First-principles data

rhombohedral Zr3N2 (space group R3m), (11-20)-oriented surface, 9.6 Å thin film by HSE06 -> calculated band gap 0.0 eV
monoclinic Ge2STe (space group P21/m), (100)-oriented surface, 17.3 Å thin film by r2SCAN -> electron affinity 3.6 eV
cubic MnCu2Ga (space group Fm-3m), (110)-oriented surface, 8.3 Å thin film by HSE06 -> density of states within about 0.2 eV of the Fermi level 0.299 states/eV per atom, largest spin moment on one atom 4.410 μB
trigonal BeCdSSe (space group P3m1) by r2SCAN -> calculated band gap 1.6 eV
HfAu5 (space group C2/m), (100) surface, 8.8 Å film by HSE06 -> work function 4.9 eV
LaAgF4 (space group P4/mmm), (101) surface, 13.2 Å film by HISS -> calculated band gap 5.8 eV
La5PAs4 (space group Immm), (010) surface, 9.1 Å film by r2SCAN+D3(BJ)-ATM (remark: doubtful: the gap is so narrow that the bands may be crossed or inverted) -> calculated band gap 0.1 eV
trigonal ZrTi2Te6 (space group P-31m) by SCAN+rVV10 (remark: doubtful: it includes the strain energy of another functional's geometry) -> formation energy -0.8 eV per atom
tetragonal ZrVCu2Ge4 (space group P4mm), Ga(Ge) defect (next to 4 Cu and 4 V), 1 of 16 replaced by HSE06 -> substitution energy -0.1 eV
rhombohedral Hf3Ti4N7 (space group R3m), O(N) defect (site 1 of 7), x_O = 14.3% by HISS -> density of states within about 0.4 eV of the Fermi level 0.319 states/eV per atom
monoclinic TiAl2Br8 (space group C2/c), Hg(Al) defect, 1 of 8 replaced by HSE06+D3(BJ) -> calculated gap between filled and empty levels 0.891 eV, net spin moment of the cell 7 μB, largest spin moment on one atom 1.644 μB
NiAs-type IrSn, Sb(Ir) defect, x_Sb = 8.33% by r2SCAN -> density of states within about 0.4 eV of the Fermi level 0.461 states/eV per atom